| compound | symmetry | case | method | result |
|---|---|---|---|---|
| CuHgBeAlTe4 | P2221 | interstitial H | r²SCAN+rVV10, against HSE06's band edges | deepest defect level measured from the nearest band edge 0.38 eV; donor ionization energy ΔED from the conduction band edge 1.38 eV; acceptor transition level relative to the valence band maximum 0.38 eV; defect formation energy of interstitial hydrogen in the +1 charge state for EF at the top of the valence band 1.35 eV |
| Co₃TeO₈ | R3̄m | - | r²SCAN+rVV10 | ΔHf -1.15 eV/atom |